crystal & symmetry & system & method & remark & result \\
\hline
Al$_{3}$Zr & I4/mmm & (001) cleavage, D0₂₃ structure, cleaved between planes 2.14 Å apart, 1 Al per cell outermost on one face and 2 Al per cell on the other & DFT-r2SCAN & r2SCAN probably overstates the clean faces' magnetism & rigid decohesion energy at an opening of 1.05 Å 1.757 J/m2; rigid decohesion energy at an opening of 1.4 Å 2.329 J/m2; rigid decohesion energy at an opening of 1.9 Å 2.884 J/m2; rigid decohesion energy at an opening of 2.6 Å 3.255 J/m2; rigid decohesion energy at an opening of 3.6 Å 3.412 J/m2; unrelaxed cleavage energy at full separation 3.455 J/m2 \\
Cu & Fm$\bar{3}$m & (111) cleavage with Mn replacing Cu atoms at the fracture plane, manganese sheet concentration 18.09/nm², equivalent to 1 in each primitive planar cell, neutral supercell, split at an interlayer distance of 2.06 Å & DFT-r2SCAN & - & rigid decohesion energy at an opening of 0.25 Å 0.286 J/m2; rigid decohesion energy at an opening of 0.45 Å 0.727 J/m2; rigid decohesion energy at an opening of 0.5 Å 0.847 J/m2; rigid decohesion energy at an opening of 0.65 Å 1.200 J/m2; rigid decohesion energy at an opening of 0.9 Å 1.736 J/m2; rigid decohesion energy at an opening of 1.4 Å 2.505 J/m2 \\
RhSi & P2$_{1}$3 & (100) cleavage, B20 type, cut across a 1.43 Å interlayer gap, Rh–Si terminated on both halves & DFT-r2SCAN & - & rigid decohesion energy at an opening of 1.4 Å 2.568 J/m2; rigid decohesion energy at an opening of 1.9 Å 2.940 J/m2; rigid decohesion energy at an opening of 2.6 Å 3.180 J/m2; rigid decohesion energy at an opening of 3.6 Å 3.299 J/m2; unrelaxed cleavage energy at full separation 3.344 J/m2 \\
Ru & P6$_{3}$/mmc & (0001) cleavage with Nb replacing Ru atoms at the fracture plane, niobium sheet concentration 3.95/nm², equivalent to 1 in every 4 primitive planar cells, neutral supercell, split at an interlayer distance of 2.13 Å & DFT-r2SCAN & - & rigid decohesion energy at an opening of 2.2 Å 5.294 J/m2; unrelaxed cleavage energy at full separation 5.817 J/m2 \\
AlSb & F$\bar{4}$3m & (110) cleavage, cleaved between atomic layers 2.18 Å apart, each surface terminated by both Al and Sb & DFT-r2SCAN & - & rigid decohesion energy at an opening of 1.05 Å 1.085 J/m2; rigid decohesion energy at an opening of 1.4 Å 1.449 J/m2; rigid decohesion energy at an opening of 1.9 Å 1.799 J/m2; rigid decohesion energy at an opening of 2.6 Å 2.026 J/m2; rigid decohesion energy at an opening of 3.6 Å 2.122 J/m2; unrelaxed cleavage energy at full separation 2.152 J/m2 \\
Mg & P6$_{3}$/mmc & (0001) cleavage, split where the atomic layer spacing is 2.57 Å & DFT-r2SCAN & - & rigid decohesion energy at an opening of 0.15 Å 0.030 J/m2; rigid decohesion energy at an opening of 0.3 Å 0.104 J/m2; rigid decohesion energy at an opening of 0.45 Å 0.205 J/m2; rigid decohesion energy at an opening of 0.6 Å 0.318 J/m2; rigid decohesion energy at an opening of 0.64 Å 0.349 J/m2; rigid decohesion energy at an opening of 0.8 Å 0.472 J/m2 \\
Mo & Im$\bar{3}$m & (100) cleavage with Te replacing Mo atoms at the fracture plane, tellurium sheet concentration 2.52/nm², equivalent to 1 in every 4 primitive planar cells, neutral supercell, split at an interlayer distance of 1.58 Å & DFT-r2SCAN & r2SCAN probably overstates the clean faces' magnetism & rigid decohesion energy at an opening of 0.25 Å 0.392 J/m2; rigid decohesion energy at an opening of 0.45 Å 1.008 J/m2; rigid decohesion energy at an opening of 0.59 Å 1.492 J/m2; rigid decohesion energy at an opening of 0.65 Å 1.702 J/m2; rigid decohesion energy at an opening of 0.9 Å 2.542 J/m2; rigid decohesion energy at an opening of 1.4 Å 3.918 J/m2 \\
GaN & P6$_{3}$mc & cleavage along a (10$\bar{1}$0) plane decorated with H interstitials, wurtzite phase, H areal density 12.09 nm⁻², i.e. 2 per in-plane primitive cell, no net charge, cleavage between atomic layers separated by 1.84 Å, mixed Ga/N termination on each side & DFT-r2SCAN & the guests' form in the crystal is probably only metastable & rigid decohesion energy at an opening of 2.2 Å 1.501 J/m2; unrelaxed cleavage energy at full separation 1.653 J/m2 \\
Ti$_{5}$Si$_{3}$ & P6$_{3}$/mcm & (0001) cleavage, Mn5Si3-type structure, cut between atomic planes 1.28 Å apart, with Ti outermost on one side and Ti and Si on the other & DFT-r2SCAN & r2SCAN probably overstates the clean faces' magnetism & rigid decohesion energy at an opening of 0.15 Å 0.105 J/m2; rigid decohesion energy at an opening of 0.3 Å 0.369 J/m2; rigid decohesion energy at an opening of 0.45 Å 0.711 J/m2; rigid decohesion energy at an opening of 0.6 Å 1.104 J/m2; rigid decohesion energy at an opening of 0.65 Å 1.239 J/m2; rigid decohesion energy at an opening of 0.8 Å 1.638 J/m2 \\
SnO & P4/nmm & (001) cleavage, litharge structure, cleaved between atomic planes 2.48 Å apart, Sn-terminated on both faces & r2SCAN+rVV10 & - & rigid decohesion energy at an opening of 1.4 Å 0.242 J/m2; rigid decohesion energy at an opening of 1.9 Å 0.318 J/m2; rigid decohesion energy at an opening of 2.6 Å 0.395 J/m2; rigid decohesion energy at an opening of 3.6 Å 0.456 J/m2; unrelaxed cleavage energy at full separation 0.521 J/m2 \\
TaP & I4$_{1}$md & (100) cleavage, NbAs-type structure, a cut that shares one atomic plane's atoms between the two sides, with P outermost on one side and Ta and P on the other & DFT-r2SCAN & r2SCAN probably overstates the clean faces' magnetism & rigid decohesion energy at an opening of 1.4 Å 4.629 J/m2; rigid decohesion energy at an opening of 1.9 Å 5.552 J/m2; rigid decohesion energy at an opening of 2.6 Å 6.050 J/m2; rigid decohesion energy at an opening of 3.6 Å 6.247 J/m2; unrelaxed cleavage energy at full separation 6.330 J/m2 \\
TiN & Fm$\bar{3}$m & (100) cleavage with Nb replacing Ti atoms at the fracture plane, 1 Nb per 4 primitive 2D cells (2.79 nm⁻²), neutral cell, cleavage plane between layers 2.12 Å apart, both faces expose Ti and N & DFT-r2SCAN & - & rigid decohesion energy at an opening of 0.25 Å 0.483 J/m2; rigid decohesion energy at an opening of 0.38 Å 0.896 J/m2; rigid decohesion energy at an opening of 0.45 Å 1.124 J/m2; rigid decohesion energy at an opening of 0.65 Å 1.728 J/m2; rigid decohesion energy at an opening of 0.9 Å 2.307 J/m2; rigid decohesion energy at an opening of 1.4 Å 2.945 J/m2 \\
CoSi$_{2}$ & Fm$\bar{3}$m & (111) cleavage with Re replacing Co atoms at the fracture plane, CaF2-type structure, Re areal density 2.05 nm⁻² or 1 per 4 in-plane primitive cells, neutral supercell, cut between layers spaced 1.53 Å, Si outermost on both faces & DFT-r2SCAN & - & unrelaxed cleavage energy at full separation 3.318 J/m2 \\
MoSi$_{2}$ & I4/mmm & (001) cleavage with C replacing Si atoms at the fracture plane, C11b structure, 2.44 C per nm² or 1 per 4 primitive cells of the plane, charge-neutral cell, cleaved between atomic planes 1.33 Å apart, Si-terminated on both sides & DFT-r2SCAN & - & rigid decohesion energy at an opening of 2.2 Å 3.991 J/m2; unrelaxed cleavage energy at full separation 4.281 J/m2 \\
NiGa & Pm-3m & cleavage on the (100) plane, cut between atomic planes 1.44 Å apart, with Ga outermost on one side and Ni on the other & DFT-r2SCAN & r2SCAN probably overstates the clean faces' magnetism & rigid decohesion energy at an opening of 1.05 Å 2.036 J/m2; rigid decohesion energy at an opening of 1.4 Å 2.721 J/m2; rigid decohesion energy at an opening of 1.9 Å 3.450 J/m2; rigid decohesion energy at an opening of 2.6 Å 3.980 J/m2; rigid decohesion energy at an opening of 3.6 Å 4.239 J/m2; unrelaxed cleavage energy at full separation 4.336 J/m2 \\
MoTe$_{2}$ & P6$_{3}$/mmc & (0001) cleavage, 2H structure, cleaved at a 3.52 Å interplanar gap, exposing tellurium on both faces & r2SCAN+rVV10 & - & rigid decohesion energy at an opening of 1.05 Å 0.132 J/m2; rigid decohesion energy at an opening of 1.4 Å 0.180 J/m2; rigid decohesion energy at an opening of 1.9 Å 0.233 J/m2; rigid decohesion energy at an opening of 2.6 Å 0.282 J/m2; rigid decohesion energy at an opening of 3.6 Å 0.321 J/m2; unrelaxed cleavage energy at full separation 0.375 J/m2 \\